First-principles data

* Au₅Zn (space group P-62m, No. 189): SevenNet-l3i5 (machine-learned potential) cell volume per atom 17.5 Å3/atom
* NbOBr₂I (space group C2, No. 5): evGW0@r2SCAN calculated direct gap E_g,dir 2.901 eV
* Mg₄Sb₂N (space group I4/mmm, No. 139): HSE03 DOS within ~0.2 eV of E_F 0.323 states/eV per atom
* carbon diselenide (space group Pa-3, No. 205), at p = 0.5 GPa: HLE16 calculated E_g 2.91 eV
* Sc₆WO₁₂ (space group R-3, No. 148), at p = 3 GPa: AK13 harmonic average of the effective mass of holes over crystal directions 1.394 m₀
* Cu₂HgGeOTe₃ (space group Cm, No. 8): MACE-MPA-0 (machine-learned potential) cell volume per atom 25.2 Å3/atom
* Cs₂K₄I₅Br (space group Amm2, No. 38): HISS+SOC calculated E_g 4.84 eV
* Cs2BaCdAs2 (space group C2): GGA-PBEsol cell volume per atom 37.2 Å3/atom
* B₇As₃Sb₄ (space group R3, No. 146), biaxial ε_∥ = -1.2%, (0001) plane: HSE calculated E_g 1.44 eV
* VPtSSe₃ (space group P3m1, No. 156): rVV10 (remark: doubtful: the cell is unstable against strain in DFT) bulk elastic modulus 50 GPa
* C₈H₄N₂S₂ (space group P2₁/c, No. 14), at p = 6 GPa: r2SCAN+rVV10 conduction-band effective mass 3.36 m₀
* LaCu₂O₄ (space group I4₁/a, No. 88): MACE-MPA-0 (machine-learned potential) C44 46.78 GPa, ν_VRH 0.350, polycrystalline longitudinal sound velocity 5.547 km/s, isotropic aggregate V_S 2.664 km/s, Debye temperature Θ_D from the average sound velocity 386.4 K